First-principles data

vdW-DF-cx gives orthorhombic V3CrO8 (Cmmm) a density of states within about 0.4 eV of the Fermi level of 0.447 states/eV per atom, a spin polarisation near the Fermi level of 69.51 % and a largest spin moment on one atom of 2.313 μB.

DFT (PBE) predicts that Ti3SnO8 (R-3) has a density of 5.297 g/cm³, a mean distance to the nearest neighbour of 1.997 Å, a lattice constant a of 7.062 Å, a lattice constant c of 8.500 Å, a mean distance from Sn to its 6 nearest neighbours of 2.111 Å and a mean distance from Ti to its 6 nearest neighbours of 2.002 Å.

PBE+D3 predicts that the (10-10) surface of wurtzite ZnO (P63mc) (8.5 Å film) has an electron affinity of 4.8 eV. In the lab, it shows an electron affinity of 4.6 eV (single crystal, (10-10) face, sputtered and annealed, extrapolated to time zero after annealing, ARUPS).

DFT-LDA gives trigonal TaInPI (P3m1) (remark: doubtful: it includes the strain energy of another functional's geometry) a formation energy of -0.3 eV/atom.

hybrid DFT (HSE06) predicts that a V_As (q = 0) center (site 2 of 3) in triclinic In4Al2As3Sb3 (P1) (24-atom supercell) (remark: doubtful: the step to a band edge, which was taken from another method's bands, may not hold here) has a calculated gap between filled and empty levels of 0.000 eV.

LDA+U predicts that triclinic MnBi2Se4 (P-1) (remark: not the ground state) has a calculated widest gap near the Fermi level of 0.564 eV and a calculated gap between filled and empty levels of 0.564 eV.

hybrid DFT (HSE06) predicts that monoclinic TiSn3S7Se (Cm) has a calculated smallest direct gap of 1.205 eV.

DFT (PBE) predicts that tetragonal zirconium orthosilicate (100) (I-4m2) (9.3 Å thick) has a surface energy of 0.7 J/m2.

DFT (PBEsol) predicts that a (001) slab of cobalt (t ≈ 14 Å, outermost Co atoms replaced with Ni) has a mean distance to the nearest neighbour of 2.416 Å, a height between the outermost atoms of 11.97 Å and a distance from a replaced site to the nearest atom of the rest of the film of 2.394 Å.

HSE03 predicts that antifluorite sodium selenide (Fm-3m) has a calculated band gap of 2.8 eV.

PBE+D3 gives orthorhombic Si2CN4 (Aea2) a calculated band gap of 4.4 eV.

PET-OMat-S+D3(BJ) (machine-learned potential) predicts that a 2D sheet of hexagonal indium monotelluride (P6_3/mmc) (1L nanosheet) has a formation energy of -0.2 eV/atom.

DFT (r2SCAN) predicts that orthorhombic Mg3SSeTe (100) (Imm2) (8.5 Å thick) has an ionization energy of 5.8 eV.

DFT (PBE) predicts that TaNb3O8 (Cmmm) has a volume of 12 Å³/atom.

DFT (PBE) predicts that C15 ZrMo2 (Fd-3m) has a density of states within about 0.4 eV of the Fermi level of 0.650 states/eV per atom.

DFT (PBEsol) predicts that a V_Ga (q = 0) center (site 2 of 5) in trigonal Ga5AlP4As2 (P3m1) (36-atom supercell) has a mean outward shift of the defect site's first shell of neighbours of -0.187 Å and a largest shift of a host atom of 0.239 Å.

DFT (PBE) gives monoclinic Ti5Nb (Cm) a lattice constant a of 10.74 Å, a lattice constant b of 2.844 Å, a lattice constant c of 7.068 Å, a density of 5.241 g/cm³, a mean distance to the nearest neighbour of 2.764 Å and a β of the conventional cell of 102.8 °.

DFT (PBEsol) predicts that orthorhombic TaW2Mo (Cmm2) has a density of states within about 0.2 eV of the Fermi level of 0.388 states/eV per atom, a mean Fermi velocity of 7.375 10⁵ m/s, a shear modulus (Hill average) of 128.3 GPa, a Young's modulus (Hill average) of 334.5 GPa, a Poisson's ratio (Hill average) of 0.304 and a longitudinal speed of sound in a polycrystal of 5.221 km/s.

DFT (r2SCAN) gives 3C-silicon carbide (F-43m) a lattice constant a of 4.364 Å, a density of 3.205 g/cm³, a mean distance to the nearest neighbour of 1.889 Å and a shortest distance between two atoms other than H of 1.889 Å. Experimentally, it has a = 4.36 Å (3C, 300 K) and a density of 3.2 g/cm³ (cubic, 298 K).

DFT-LDA gives a (001) slab of manganese monoxide (with a thickness of about 11 Å) (remark: not the ground state) a calculated band gap of 0.0 eV.

PET-MAD-S 1.6+D3(BJ) (machine-learned potential) gives a 2D sheet of monoclinic Bi2Sb2Se3Te3 (C2/m) (1L nanosheet) a formation energy of -0.2 eV/atom.

SCAN predicts that wurtzite cadmium sulphide (10-10) (P6_3mc) (14.3 Å thick) (remark: doubtful: it includes the strain energy of another functional's geometry) has a surface energy of 0.4 J/m2.

DFT (PBEsol) predicts that the (11-20) surface of Al2CS (P3m1) (5.2 Å film) has an ionization energy of 4.6 eV.

DFT-LDA gives gamma-nickel (111) (4.0 Å thick) (remark: doubtful: it includes the strain energy of another functional's geometry) a surface energy of 2.6 J/m2. In the lab, Ni (Fm-3m) shows a mean surface energy of 2.28 J/m² (crystal-vapor).

MACE-MPA-0 (machine-learned potential) predicts that rhombohedral GaLuO3 (R3c) has a bulk modulus of 151 GPa.

DFT (PBEsol) predicts that tetragonal TaIn3 (P4/mmm) has a calculated band gap of 0.0 eV.

optB86b-vdW predicts that trigonal PdCo2Si6 (10-10) (P-3m1) (9.8 Å thick) has a work function of 5.1 eV.

DFT (PBEsol) gives the (100) surface of Pb4TeSSe2 (I4/mmm) (15.4 Å film) a surface energy of 0.2 J/m2.

DFT (PBE) predicts that a (010) slab of titanium monosilicide (t ≈ 7 Å, outermost Si atoms replaced with Cu) has a mean distance to the nearest neighbour of 2.464 Å, a height between the outermost atoms of 5.707 Å and a distance from a replaced site to the nearest atom of the rest of the film of 2.423 Å.

DFT-LDA predicts that rhombohedral MgZn4S5 (R3m) has a formation energy of -1.0 eV/atom.

revPBE gives tetragonal SrSnP (100) (P4/nmm) (10.8 Å thick) (remark: doubtful: it includes the strain energy of another functional's geometry) a surface energy of 0.6 J/m2.

DFT (PBE) gives the (110) surface of B2 WMo (Pm-3m) (13.3 Å film) a work function of 4.7 eV.